Computed values

CdSe (P3₁21)
functional: DFT-HSE06
remark: doubtful: the result may owe much to the strain of another method's geometry
theoretical smallest direct gap: 1.204 eV
experiment: CdSe (P63mc): band gap = 1.8 eV (295 K)

TiTaNb2N4 (P4mm)
functional: DFT-PBEsol
lowest optical phonon at the zone centre (negative if imaginary): 95.15 cm⁻¹

Cs₂MgH₄ (I4/mmm), +0.8% [100] uniaxial strain
functional: DD-RSH-CAM
theoretical band gap: 5.15 eV

Na2CuAsS4 (I-42m)
functional: DFT-r2SCAN
theoretical band gap: 1.03 eV

LiCa₄B₃N₆ (Im3̄m), fixed LiSr₄B₃N₆ cell
functional: DFT (LDA)
static permittivity: 52.0

YAgIn5 (P4/mmm)
functional: PET-OMAD-S (machine-learned potential)
energy of formation: -0.25 eV/atom

Zr3S4Te2 (P-3m1)
functional: r²SCAN+rVV10
remark: without LO-TO splitting
top optical phonon: 322 cm-1

Li₂PtSb (F4̄3m)
functional: DFT (LDA)
density of states within about 0.2 eV of the Fermi level: 0.292 states/eV per atom
mean Fermi velocity: 8.461 10⁵ m/s

NaGaAs (C2/m)
functional: MS0
volume: 23.2 Å³/atom

Sn₂Ge₂Se₃Te (Pm), +1.5% [010] uniaxial strain
functional: DFT-HSE06
theoretical smallest direct gap: 0.975 eV

V₂WIn (P4/mmm)
functional: PET-OMat-S (machine-learned potential)
energy of formation: 0.07 eV/atom

Pd₂B (C2/m)
functional: revTPSS
density of states within about 0.2 eV of the Fermi level: 0.359 states/eV per atom